monoclinic Al6GaYN8 (C2/m) by DFT (PBE) => electron band mass 0.51 m0